initially bare CoSi2(111), ending in a Si-Co-Si trilayer, after adsorbing 8.2 H per nm², 1.10 nm² cell / r2SCAN+rVV10 (remark: from a provisional projection) / mean ICOHP of the intact Si–Co back bonds before modification, for surface Si bonded to 1 H of the added atoms -2.43 eV / mean ICOHP per intact Si–Co back bond in the modified surface, surface Si carrying 1 added H -2.35 eV